Calculated properties

Crystal; Symmetry; Method; Remark; Result
monoclinic ordered Sn₀.₅Si₂.₅N₄; No. 6; GGA-PBEsol; -; "hole mass (harmonic mean over directions) 1.263 m_e; shear modulus (Hill average) 87.84 GPa; Young's modulus (Hill average) 227.1 GPa; highest zone-centre vibration of the computed cell 1070 cm⁻¹; energy of mixing from Si3N4 and Sn3N4 in the P63/m structure 89.03 meV/atom; Poisson's ratio (Hill average) 0.293"
HgGaAlTeS2Se; P1; PBEsol+D3(BJ); -; "hole mass (harmonic mean over directions) 0.271 m_e; energy of mixing from HgGaAlS3Se and HgGaAlTe3Se in the P1 structure 12.58 meV/atom"
monoclinic Ge₂BiGaSe₅; No. 8; GGA-PBEsol; -; hole mass (harmonic mean over directions) 0.343 m_e
tetragonal ordered In₀.₄Ga₀.₂Al₀.₄N; No. 119; optB86b-vdW; -; hole mass (harmonic mean over directions) 0.354 m_e
Cs2Al2SeS3; Pm; rev-vdW-DF2; doubtful; hole mass (harmonic mean over directions) 3.203 m_e
tetragonal MgAl₂Se₄; No. 111; rev-vdW-DF2; doubtful; hole mass (harmonic mean over directions) 0.880 m_e
monoclinic Zn₃Al₃Sb₂AsSe₃; No. 8; GGA-PBEsol; -; "hole mass (harmonic mean over directions) 0.198 m_e; shear modulus (Hill average) 29.83 GPa; Young's modulus (Hill average) 76.57 GPa; highest zone-centre vibration of the computed cell 360.0 cm⁻¹; energy of mixing from ZnAlAsSe and ZnAlSbSe in the R3m structure 0.879 meV/atom; Poisson's ratio (Hill average) 0.284"
rhombohedral Cd₂YAsO₆; No. 146; GGA-PBEsol; -; "hole mass (harmonic mean over directions) 2.679 m_e; shear modulus (Hill average) 71.39 GPa; Young's modulus (Hill average) 186.2 GPa; elastic constant C11 298.9 GPa; elastic constant C12 135.6 GPa"